First-principles data

crystal, space group, case, functional, volume [Å³/atom]
hexagonal MoSiC2, "P63mc, no. 186", +1% biaxial strain in the (0001) plane, PW91, 11.9